Computed values

crystal	symmetry	case	functional	remark	result
LaY2Al9	C2/m	neutral Y-on-Al antisite (site 1 of 3), 36-atom cell	r2SCAN	-	mean density of states in a window of roughly ±0.4 eV centred on E_F 0.515 states/eV per atom
La2MnIr3P4 (lanthanum manganese iridium phosphide)	P-4m2	-	r2SCAN	-	mean density of states in a window of roughly ±0.4 eV centred on E_F 0.476 states/eV per atom
L12 FePd3	-	Pb dopant on a Fe site, on 1 of 8 sublattice sites	HSE06	-	mean density of states in a window of roughly ±0.4 eV centred on E_F 0.400 states/eV per atom; spin polarisation in the vicinity of the Fermi level -32.49 %; highest spin moment of any atom 3.865 μB
L12 AuCu3	Pm-3m	Ag dopant on a Cu site, on 1 of 24 sublattice sites	BEEF-vdW	-	mean density of states in a window of roughly ±0.4 eV centred on E_F 0.293 states/eV per atom
intermetallic YPt5AlGa	Fmm2	-	r2SCAN	-	mean density of states in a window of roughly ±0.4 eV centred on E_F 0.232 states/eV per atom; formation energy referenced to the I4/mmm phases of YPt5Al2 and YPt5Ga2 1.109 meV per atom
Sr2N2I	P-1	Na dopant on a Sr site, on 1 of 12 sublattice sites	HSEsol	-	mean density of states in a window of roughly ±0.4 eV centred on E_F 0.267 states/eV per atom
intermetallic Ca2Pd3Ga	R-3m	neutral Pd vacancy defect, 24 atoms per supercell	MVS	-	mean density of states in a window of roughly ±0.4 eV centred on E_F 0.408 states/eV per atom
orthorhombic dinickel silicide	-	Pt dopant on a Ni site (site 1 of 2), on 1 of 16 sublattice sites	r2SCAN	-	mean density of states in a window of roughly ±0.4 eV centred on E_F 0.380 states/eV per atom
intermetallic Zr2TiGa2	C2/m	Mo dopant on a Ti site, on 1 of 7 sublattice sites	HSE06	-	mean density of states in a window of roughly ±0.4 eV centred on E_F 0.660 states/eV per atom
La2RhCo3As4	P-4m2	-	PBEsol	-	mean density of states in a window of roughly ±0.4 eV centred on E_F 0.631 states/eV per atom; spin polarisation in the vicinity of the Fermi level 5.00 %; modulus of rigidity (Hill average) 69.77 GPa; modulus of elasticity (Hill average) 180.2 GPa; second-order elastic constant C11 232.6 GPa; second-order elastic constant C12 80.36 GPa
Hf2Nb2Ti3C7 (hafnium niobium titanium carbide)	R-3m	-	WC	-	mean density of states in a window of roughly ±0.4 eV centred on E_F 0.225 states/eV per atom
A15 Cr3Rh	-	-	HISS	-	mean density of states in a window of roughly ±0.4 eV centred on E_F 0.801 states/eV per atom
La5Sn2O12 (lanthanum tin oxide)	C2/m	Tl dopant on a Sn site, on 1 of 4 sublattice sites	HSE06	-	mean density of states in a window of roughly ±0.4 eV centred on E_F 0.721 states/eV per atom
Ti2Se3	R-3	Sn substituting for Ti (site 3 of 3), 25% Sn	SCAN	doubtful: the average over energy may be far from the value at the Fermi level itself, and can even change the other way	mean density of states in a window of roughly ±0.4 eV centred on E_F 0.581 states/eV per atom
BaZn2GeSi	I4mm	neutral Ge vacancy defect, 25 atoms per supercell	rev-vdW-DF2	-	mean density of states in a window of roughly ±0.4 eV centred on E_F 0.268 states/eV per atom
intermetallic Ca4MgAu	F-43m	-	HSE06	-	mean density of states in a window of roughly ±0.4 eV centred on E_F 0.712 states/eV per atom